DFT results

A neutral K interstitial in KCrS2 (R3m) (28-atom cell) was studied in r2SCAN, where its net spin moment of the cell equals 22 μB and its largest spin moment on one atom equals 3.149 μB.